Computed values

1. clean Ru(0001) versus clean amorphous HfO2, initial uptake of (1-ethyl-1,4-cyclohexadiene)(ethylbenzene)ruthenium with no inhibitor, precursor pressure of 10 Pa: transition-state theory on optB88-vdW//r2SCAN+rVV10 (no better than guessing on published processes) (remark: r2SCAN+rVV10 missed its lab check on sticking probabilities; first steps on ideal surfaces, not a film's selectivity; one patch of a glass that a learned potential made; the limits are for a further step that takes 1 s or no time; this approach missed its lab check on selectivity; uptake on Ru(0001) may be too high; uptake on bare HfO2 is rough) lower limit of the decadic logarithm of the Ru(0001)/clean HfO2 uptake rate ratio at 250 °C 0.0, maximum estimated log10 of the Ru(0001) to bare HfO2 uptake-rate ratio at 250 °C 1.9